tetragonal C1 Sb2 Sc2 Y2 in #139 by DFT-LDA → density of states within about 0.2 eV of the Fermi level 0.878 states/eV per atom
Fe3MgSn2 in P6/mmm by optPBE-vdW → density of states within about 0.2 eV of the Fermi level 0.703 states/eV per atom, spin polarisation near the Fermi level -36.13 %, largest spin moment on one atom 1.946 μB
hexagonal MoN (molybdenum mononitride) in #194, under 3 GPa pressure by r²SCAN → density of states within about 0.2 eV of the Fermi level 0.357 states/eV per atom
orthorhombic Ir1 Mo1 Pt1 W1 in #47 by HSE → density of states within about 0.2 eV of the Fermi level 0.331 states/eV per atom, mean Fermi velocity 8.005 10⁵ m/s
tetragonal B2 Ta2 V1 in #127, using the VMo2B2 cell parameters by SCAN → density of states within about 0.2 eV of the Fermi level 0.288 states/eV per atom
hexagonal Ag3 Zr1 in #194 by r²SCAN → density of states within about 0.2 eV of the Fermi level 0.794 states/eV per atom
cubic C1 Hf2 Rh6 in #225 by AM05 → density of states within about 0.2 eV of the Fermi level 0.669 states/eV per atom
rhombohedral Cu4 P2 Sr1 in #166 by WC → density of states within about 0.2 eV of the Fermi level 0.233 states/eV per atom
tetragonal ordered Mg0.2Cd0.8O in #87 by GGA-PBEsol → density of states within about 0.2 eV of the Fermi level 0.128 states/eV per atom, shear modulus (Hill average) 55.16 GPa, Young's modulus (Hill average) 146.9 GPa, elastic constant C11 213.1 GPa, elastic constant C12 110.5 GPa, elastic constant C13 111.0 GPa
cubic In4 La1 Y1 in #216 by HSE → density of states within about 0.2 eV of the Fermi level 0.399 states/eV per atom
hexagonal As1 C1 Sc2 in #194 by LAK → density of states within about 0.2 eV of the Fermi level 0.224 states/eV per atom
Ti2GaSb3 in P-4m2 by LAK → density of states within about 0.2 eV of the Fermi level 0.447 states/eV per atom
tetragonal Al4 Au1 Si1 in #123 by AM05 → density of states within about 0.2 eV of the Fermi level 0.278 states/eV per atom
NiZnTe in F-43m by GGA-PBEsol → density of states within about 0.2 eV of the Fermi level 0.292 states/eV per atom, mean Fermi velocity 5.499 10⁵ m/s, shear modulus (Hill average) 32.86 GPa, Young's modulus (Hill average) 89.17 GPa, elastic constant C11 141.7 GPa, elastic constant C12 85.08 GPa
tetragonal Co2 Cu1 Nb1 in #123 by LDA (VWN) → density of states within about 0.2 eV of the Fermi level 0.211 states/eV per atom, mean Fermi velocity 4.052 10⁵ m/s
rhombohedral Au1 Ba1 Ge1 Sr1 in #160 by r²SCAN+SOC → density of states within about 0.2 eV of the Fermi level 0.699 states/eV per atom, mean Fermi velocity 3.020 10⁵ m/s
monoclinic Hf2 S2 Se4 V1 in #5 by r²SCAN+SOC → density of states within about 0.2 eV of the Fermi level 0.316 states/eV per atom, largest spin moment on one atom 1.428 μB, largest orbital moment on one atom, in size 0.018 μB
Ta5W in Cmmm by HSE → density of states within about 0.2 eV of the Fermi level 0.902 states/eV per atom
monoclinic NbN (niobium mononitride) in #8 by MGGAC → density of states within about 0.2 eV of the Fermi level 0.301 states/eV per atom, mean Fermi velocity 2.798 10⁵ m/s
trigonal Cu1 Hf1 N2 in #156 by r²SCAN+rVV10 → density of states within about 0.2 eV of the Fermi level 0.867 states/eV per atom, mean Fermi velocity 2.538 10⁵ m/s
GaAuBi2 in R3m by r²SCAN-L → density of states within about 0.2 eV of the Fermi level 0.541 states/eV per atom, mean Fermi velocity 5.607 10⁵ m/s
A15 Cr3Pt in Pm-3n, at 3 GPa by r²SCAN+SOC → density of states within about 0.2 eV of the Fermi level 1.403 states/eV per atom
cubic Ge1 Pd3 in #221 by r²SCAN → density of states within about 0.2 eV of the Fermi level 0.292 states/eV per atom, mean Fermi velocity 2.289 10⁵ m/s
VMoAs2 in P-3m1, on the lattice of VMoP2 by optB88-vdW → density of states within about 0.2 eV of the Fermi level 0.536 states/eV per atom, mean Fermi velocity 3.498 10⁵ m/s